Zn<sub>3</sub>GdN<sub>3</sub> (P6<sub>3</sub>/mmc, #194)
functional: r2SCAN
Zn–N nearest-neighbor distance: 1.98 Å
Gd–N nearest-neighbor distance: 2.43 Å

C<sub>16</sub>H<sub>15</sub>IN<sub>2</sub> (P-1, #2)
functional: r2SCAN+rVV10
H–N nearest-neighbor distance: 1.02 Å
C–H nearest-neighbor distance: 1.08 Å
C–N nearest-neighbor distance: 1.35 Å
shortest C–C bond length: 1.36 Å
H–I nearest-neighbor distance: 2.61 Å

C<sub>8</sub>H<sub>8</sub>Cl<sub>2</sub>CoN<sub>4</sub>S<sub>2</sub> (C2/c, #15)
functional: r2SCAN+rVV10
N–H nearest-neighbor distance: 1.04 Å
C–H nearest-neighbor distance: 1.08 Å
C–N nearest-neighbor distance: 1.33 Å
C–S nearest-neighbor distance: 1.67 Å
Co–N nearest-neighbor distance: 2.00 Å
H–Cl nearest-neighbor distance: 2.08 Å

NbNiBa<sub>2</sub>O<sub>6</sub> (Fm-3m, #225)
functional: r2SCAN+U
Nb–O nearest-neighbor distance: 1.99 Å
Ni–O nearest-neighbor distance: 2.04 Å
Ba–O nearest-neighbor distance: 2.85 Å

GaTi<sub>6</sub>Sb<sub>2</sub> (P-62m, #189)
functional: r2SCAN
Ti–Ga nearest-neighbor distance: 2.52 Å
Ti–Sb nearest-neighbor distance: 2.76 Å

Sc<sub>3</sub>MnK<sub>4</sub>Te<sub>8</sub> (R-3m, #166)
functional: r2SCAN+rVV10
Mn–Te nearest-neighbor distance: 2.89 Å
Sc–Te nearest-neighbor distance: 2.94 Å
K–Te nearest-neighbor distance: 3.44 Å

K2USbO6 (Fm-3m)
functional: r2SCAN+U
Sb–O nearest-neighbor distance: 1.99 Å
U–O nearest-neighbor distance: 2.15 Å
K–O nearest-neighbor distance: 2.93 Å

C<sub>18</sub>H<sub>14</sub>Cl<sub>4</sub>CuN<sub>4</sub>O<sub>10</sub> (P-1, #2)
functional: r2SCAN+rVV10
Cu–O nearest-neighbor distance: 1.93 Å

Ga<sub>5</sub>Fe<sub>2</sub>Y<sub>4</sub> (P2/m, #10)
functional: r2SCAN
shortest Fe–Fe bond length: 2.14 Å
Fe–Ga nearest-neighbor distance: 2.40 Å
shortest Ga–Ga bond length: 2.51 Å
Y–Ga nearest-neighbor distance: 3.01 Å
Y–Fe nearest-neighbor distance: 3.04 Å

Hf<sub>2</sub>WO<sub>12</sub>P<sub>2</sub> (Pbcn, #60)
functional: r2SCAN
P–O nearest-neighbor distance: 1.52 Å
W–O nearest-neighbor distance: 1.77 Å
Hf–O nearest-neighbor distance: 2.01 Å

VPb<sub>2</sub>CsBr<sub>8</sub> (P-1, #2)
functional: r2SCAN+U+rVV10
V–Br nearest-neighbor distance: 2.53 Å
Pb–Br nearest-neighbor distance: 2.90 Å
Cs–Br nearest-neighbor distance: 3.59 Å

WICl3 (C2/m)
functional: r2SCAN+U+rVV10
W–Cl nearest-neighbor distance: 2.32 Å
W–I nearest-neighbor distance: 2.78 Å